DFT results

NaMn2CuAs2 (I41md) by r2SCAN meta-GGA → ρ_calc 5.07 g/cm3, cohesion energy 3.32 eV/atom
Rb2PbBi2 (Ibam) by GGA-PBE → ρ_calc 5.37 g/cm3, cohesion energy 2.11 eV/atom
CsKGe2I6 (R3) by r2SCAN+rVV10 → ρ_calc 4.28 g/cm3, decomposition energy ΔEd (compound minus competing phases) 24 meV/atom, cohesion energy 2.71 eV/atom
half-Heusler yttrium palladium bismuthide by GGA-PBE → ρ_calc 8.81 g/cm3, decomposition energy ΔEd (compound minus competing phases) -140 meV/atom, cohesion energy 4.43 eV/atom, DOS at the Fermi level 0.015 per eV per atom